Calculated properties

Task: estimate the GFN1-xTB (tight binding) result for Ti$_{2}$Se$_{3}$ (titanium selenide) [R$\bar{3}$m, rhombohedral] (+2% strain along [11$\bar{2}$0], no Poisson relaxation).
Answer: N(E) within ~0.2 eV of E$_{F}$ 4.774 states/eV per atom, total energy per atom referenced to zero strain 2.684 meV/atom and uniaxial stress (tension positive) 1.964 GPa

Q: What does mBEEF give for Al$_{5}$N$_{2}$P$_{2}$Sb [I$\bar{4}$m2, tetragonal] (remark: doubtful)?
A: The N(E) within ~0.2 eV of E$_{F}$ is 0.147 states/eV per atom.

Q: What does hybrid DFT (HSE06) give for HfAgSi$_{2}$ (hafnium silver silicide) [P4/nmm, tetragonal]?
A: The N(E) within ~0.2 eV of E$_{F}$ is 0.375 states/eV per atom, the Voigt–Reuss–Hill shear modulus is 76.04 GPa, the Hill-averaged Young's modulus is 190.7 GPa, the C$_{11}$ is 223.6 GPa, the C$_{12}$ is 116.2 GPa and the C$_{13}$ is 80.77 GPa.

Q: What does DFT (r2SCAN) give for VMn$_{3}$Se$_{6}$ (vanadium manganese selenide) [R$\bar{3}$, rhombohedral] ((0001) in-plane biaxial strain of -1.6%)?
A: The N(E) within ~0.2 eV of E$_{F}$ is 0.496 states/eV per atom, the spin polarization near the Fermi level is 100 %, the largest local magnetic moment (spin contribution) is 4.072 μB, the total energy per atom referenced to zero strain is 3.297 meV/atom and the mean in-plane normal stress in the tension-positive convention is -1.591 GPa.